Calculated properties

gaseous InMe3(py), name: trimethyl(pyridine)indium
functional: binary-encounter-Bethe (BEB) theory on G0W0 levels//ωB97X-D3(BJ)
remark: not checked against measurements
electron energy at the peak of the ionisation cross section: 72 eV